Simulation summary

formula	symmetry	system	method	remark	result
alpha-quartz SiO2	P3221	Mg_Si–H_i complex, spin-polarized, total moment 1 μB at charge state 0 and 0 μB at charge state -1	DD-r2SCAN	such barriers missed their lab check, and real ones can be far lower	Marcus barrier for hole capture in charge state -1 0.52 eV
monoclinic HfO2	P21/c	Br_O, O site with 3 Hf ligands, mean bond length 2.08 Å, net spin moment 0 μB when the charge is +3 and 1 μB when it is +2	r2SCAN	it has rearranged away from the named sites; one charge is never the lowest (negative U); the host also self-traps holes; from an extrapolated curve; such barriers missed their lab check, and real ones can be far lower	Marcus barrier for hole capture in charge state +2 0.35 eV
beta-Si3N4	-	Pt_Si, spin-polarized, total moment 1 μB at charge state -1 and 0 μB at charge state -2	DD-r2SCAN	the spin is unsure; a lower electronic state was found; such barriers missed their lab check, and real ones can be far lower	nonradiative electron capture barrier in the Marcus approximation, charge state -1 before capture 1.42 eV; Marcus barrier for hole capture in charge state -2 2.32 eV